Computed values

| compound | space group | case | theory | remark | result |
|---|---|---|---|---|---|
| CuBi2SbO6 | P2_1/c | H_{i}, in the growth regime where the defect forms most readily | r2SCAN with HSE06 band edges | - | formation energy with Fermi level at valence band top (charge +1) -0.67 eV; formation energy with Fermi level at valence band top (charge -1) 3.55 eV |
| ordered ZnTe0.5Se0.5 | P3m1 | V_{Te}, in the growth regime where the defect forms most readily | r2SCAN+rVV10 with HSE06 band edges | further charges may be stable | formation energy with Fermi level at valence band top (charge +2) 0.87 eV; formation energy with Fermi level at valence band top (charge 0) 1.68 eV; formation energy with Fermi level at valence band top (charge -1) 3.44 eV; formation energy with Fermi level at valence band top (charge -2) 4.72 eV |
| ScInB2O6 | R-3 | Sc_{In}, in the growth regime where the defect forms most readily | r2SCAN with HSE06 band edges | further charges may be stable | formation energy with Fermi level at valence band top (charge 0) -0.05 eV |
| chalcopyrite InAgSe2 | - | V_{Ag}, in the growth regime where the defect forms most readily | r2SCAN+rVV10 with HSE06 band edges | - | formation energy with Fermi level at valence band top (charge 0) 0.72 eV; formation energy with Fermi level at valence band top (charge -1) 0.77 eV |
| Li2ZnSnSe4 | Pc | Sn vacancy, in the growth that favours it most | r2SCAN with HSE06 band edges | - | formation energy with Fermi level at valence band top (charge +2) 0.19 eV; formation energy with Fermi level at valence band top (charge +1) 0.88 eV; formation energy with Fermi level at valence band top (charge 0) 2.15 eV; formation energy with Fermi level at valence band top (charge -1) 4.37 eV; formation energy with Fermi level at valence band top (charge -2) 6.12 eV; formation energy with Fermi level at valence band top (charge -3) 8.19 eV |
| Cd3Te2Se | Cc | Te_{Se}, in the growth regime where the defect forms most readily | r2SCAN+rVV10 with HSE06 band edges | - | formation energy with Fermi level at valence band top (charge 0) 0.04 eV |
| BaZn2(AsO4)2 | P21/c | K on Ba's site, in the growth that favours it most | r2SCAN with HSE06 band edges | - | formation energy with Fermi level at valence band top (charge +1) 1.57 eV; formation energy with Fermi level at valence band top (charge 0) 1.61 eV; formation energy with Fermi level at valence band top (charge -1) 3.10 eV |
| monoclinic Ga2O3 | - | Cl_{O}, Wyckoff 4i, x = 0.16, y = 0, z = 0.61, growth conditions giving the defect its lowest formation energy | r2SCAN with HSE06 band edges | further charges may be stable | formation energy with Fermi level at valence band top (charge +1) -1.84 eV; formation energy with Fermi level at valence band top (charge 0) 2.31 eV |